{"compound": "dangling bond on a Ga atom back-bonded to two Sb and one O, near the interface between Al₂O₃ and GaSb(001) terminated by Ga", "system": "0.0 Å below interface 1 on the GaSb side, top Al₂O₃/cation-terminated GaSb(001) interface", "method": "TASK", "remark": "one site in one model; shallow levels aren't counted", "stable charge state at the VBM of GaSb [e]": 1, "stable charge state at the CBM of GaSb [e]": -1}